Simulation summary

clean Cu(111) surface versus an a-SiO2 surface with 4.1 OH groups per nm², initial uptake of isopropoxodimethylaluminium after the inhibitor bis(dimethylamino)dimethylsilane (100 Pa; a layer with a one-molecule gap in each cell wherever it stays), precursor partial pressure 10 Pa; transition-state theory on r2SCAN+rVV10 (no better than guessing on published processes) (remark: this method missed its lab check on sticking probabilities; first steps on ideal surfaces, not a film's selectivity; one patch of a glass that a learned potential made; the reference surface relaxed to a lower form; the slab has a lower form; this approach missed its lab check on selectivity; uptake on Cu(111) may be too high; uptake on SiO2 may be too high); log10 of the uptake rate ratio of Cu(111) to SiO2 at 150 °C: 0.1; log10 of the uptake rate ratio of Cu(111) to SiO2 at 250 °C: 0.3; log10 of the uptake rate ratio of Cu(111) to SiO2 at 350 °C: 0.7